First-principles data

When interstitial O2 in an amorphous In–Ga–Zn oxide with atomic ratio In:Ga:Zn = 1:2:1 (at a site beside a void where it rests at charge 0 as a triplet O2 molecule, with O bonded to In at 2.59 Å, and O bonded to In at 2.45 Å) is calculated with DFT-HSE06 (remark: a learned potential made the glass; not checked against measurements, and a related check on crystals missed; one site in one model; includes a lasting rearrangement of the glass), the effective U of the defect is 0.91 eV.

We ran PBE0-D3(BJ) on the gas-phase reaction ReO3(NEtMe) → ReO3 + NEtMe and found that its Re-L bond length in the reactant (L = leaving ligand, bound through N) is 1.895 Å, its sum of Wiberg-Mayer bond orders to the leaving ligand is 0.94, its relaxed force constant (1/compliance constant) of the scissile bond is 459 N/m, its Bader fragment charge of the leaving ligand before dissociation is -0.27 e and its De (frozen fragment geometries) is 385 kJ/mol.

We ran r²SCAN+rVV10 with HSE06 band edges on a zirconium atom occupying a tin lattice site in alpha-tin monoxide (P4/nmm) (atoms exchanged with reservoirs of the pure elements) (remark: an unsure finite-size correction; not checked against measurements) and found that its formation energy with the Fermi level at midgap is -2.52 eV and its energetically most favorable charge state, Fermi level halfway between VBM and CBM is 1 e.

We ran ωB97M-V/SMD//B3LYP-D4 on the third transition state in the aqueous cleavage of the Si-N bond of Si(NHSiH3)2F-NHSiH3 (a cluster model of silicon nitride) by water (helped by ethylenediamine) (3 further explicit waters, etchant at 1 mol/L, associative path; at this point: H transfer) and found that its Wiberg index of the scissile Si–N bond to the leaving group is 0.56, its central Si atomic charge (IAO) is 1.76 e and its partial charge on the leaving nitrogen from intrinsic atomic orbital analysis is -1.02 e.

We ran one-shot HSE06 on r²SCAN+rVV10 orbitals and geometries on an unsupported (110) nanosheet comprising 8 cationic layers of m-Hf0.5Zr0.5O2 (P21/c) (clean slab, biaxial strain ε = -1.5%, Hf planes alternating with Zr planes) (remark: not checked against measurements; the k-mesh can miss a band edge) and found that its bulk-referenced EA on the higher-vacuum-level side of the slab is 1.33 eV and its electron affinity from the bulk CBM at the surface with the lower vacuum level is 1.28 eV.

We ran transition-state theory on r²SCAN+rVV10 on the reaction [C4H9S]* + AlMe3 → Me* + [C4H9S]AlMe2 (AlMe3 = trimethylaluminium) at a full inhibitor layer of butanethiol (bound by BuSH → C4H9S* + ½ H2; 6.1 per nm²), less one molecule per cell, on clean Cu(111) (in-plane cell area 1.48 nm², pressure of the gas 10 Pa) (remark: not checked against measurements; with estimated vibrations) and found that its log₁₀ of the Arrhenius prefactor for the surface reaction starting from the adsorbed state, in s⁻¹, at 250 °C is 13.1 and its log10[k(250 °C)/s⁻¹] for the adsorbed precursor state reacting is 0.8.

When Co solute in hafnium nitride (Fm-3m) (rich limits from the elemental reference phases or the onset of spontaneous vacancy formation, neglecting secondary compound phases) is calculated with PBEsol on r²SCAN geometries (remark: the same calculation in r2SCAN missed its lab check), the Q (V_Hf mechanism, equilibrium, Hf-rich, from the most stable site) is 6.50 eV, the equilibrium activation energy for diffusion by the N vacancy mechanism, relative to its most stable site (Hf-rich limit) is 2.84 eV, the equilibrium activation energy for diffusion by the Hf vacancy mechanism, relative to its most stable site (N-rich limit) is 3.01 eV and the Q (V_N mechanism, equilibrium, N-rich, from the most stable site) is 6.95 eV.

When a free-standing (111) slab, 0.76 nm thick, of cobalt monosilicide (P213) (asymmetric slab of 12 atomic layers, Co-terminated top surface cut 0.71 Å above the next Si layer) is calculated with RPBE on rescaled r²SCAN geometries (remark: functionals differ widely on its moments), the largest local magnetic moment on any atom is 0.57 μ_B, the lowest signed atom-resolved magnetic moment (positive along the largest moment) is -0.04 μ_B and the net magnetic moment per 24-atom cell (sum of atomic moments) is 3.86 μ_B.

When a nitrogen atom occupying an oxygen lattice site in rhombohedral LAO (charge +3, atom: O with 1 N at 1.51 Å, 1 Al at 1.96 Å and 3 La at 2.47 to 2.85 Å, 1.5 Å from the defect) is calculated with HSE06 ΔSCF on r²SCAN geometries (remark: such values missed their lab check), the change in oxygen 1s binding energy from its perfect-crystal value is 2.73 eV.

When the ruthenium interstitial in monoclinic hafnia (P21/c) (defect charge +3, electron spin 1/2, point symmetry close to Ci) is calculated with DFT-HSE06, the integrated spin density summed over all Hf sites is 0.00 electrons, the integrated spin density summed over all O sites is 0.20 electrons and the integrated spin density summed over all Ru sites is 0.80 electrons.

We ran DFT-PBEsol on perovskite SrTiO3 with 1 Nb for Ti and 1 N for O in 8 formula units (lowest arrangement found, stress-free, space group P1, pseudocubic axes a ≤ b ≤ c, single domain at 0 K and fixed strain) (remark: the same calculation in r2SCAN+rVV10 missed its lab check; seems to include a switch that may be irreversible; the cell is polar, so this may be a frozen ferroelectric's response; omits the quantum motion that keeps real SrTiO3 non-polar) and found that its large-signal permittivity along a over ±1 MV/cm is 230, its induced polarization P_ind (1 MV/cm, E ∥ a, stiffer sense) is 11.33 μC/cm², its energy-storage density W at E = 1 MV/cm (E ∥ a, stiffer sense) is 4.80 J/cm³, its P(1 MV/cm) − P(0) along a in the softer sense is 29.23 μC/cm² and its Wst (1 MV/cm, E ∥ a, softer sense) is 3.20 J/cm³.

When the reaction Si-C + H2O → Si-OH + H-C of one molecule with one Si-C bond in a-SiBCN (8 at.% H, Si28B24N54C8H10 supercell) (one bond picked for low TS energy, r = 1.82 Å, attacked Si coordination: 3 N + 1 C, leaving C coordination: 1 B + 2 Si (106°, 133° to the bond)) is calculated with transition-state theory on r²SCAN+rVV10 (remark: not checked against measurements; the glass is a bond-switching model; other bonds change too; this glass's gap and easiest reactions may be those of defects; the attacked bond doesn't fully break; counted from a lower form of the glass; no tunnelling or back reaction), the log10(r/s⁻¹) for the per-bond rate r at 400 °C and an equilibrium gas pressure of 1 bar is 5.3 and the log10(r/s⁻¹) for the per-bond rate r at 900 °C and an equilibrium gas pressure of 1 bar is 5.5.

When the gas-phase dissociative electron attachment e⁻ + SiPhCl3 → SiPhCl2 + Cl⁻ is calculated with r²SCAN-D4//ωB97X-D3(BJ) (remark: not checked against measurements), the thermochemical reaction threshold ΔE(0 K) is 1.03 eV.

We ran r²SCAN ΔSCF on r²SCAN+rVV10 geometries on a C atom (bonded to 3 H and N; one of 3 alike) of intact adsorbed AlH3(NMe3) on clean NiAl(110) surface (surface concentration Γ = 1.08 nm⁻²) (remark: not checked against measurements) and found that its initial-state part of the C 1s shift (relative to C bonded to 3 H and N in gaseous AlH3(NMe3), after adding the adsorbate-free surface's work function) is 1.35 eV.

We ran r²SCAN+rVV10 on one Pt atom on a free-standing octahedral (1T) TiS2 monolayer missing one S atom from the upper face and a nearest S atom from the lower face (landing site, 46 atoms in the sheet supercell) and found that its adatom-side work function is 5.54 eV.

We ran rev-vdW-DF2 on a substitutional Pt atom in the top layer of Ir(100) (remark: this method missed its lab check on pure metals; the real surface reconstructs, unlike this one) and found that its substitution energy E_sub (Pt on the Ir site, elemental solid reference states) is -0.48 eV and its solute segregation energy (zero at the corresponding site 3.8 Å deep, negative where this site is more stable) is -0.65 eV.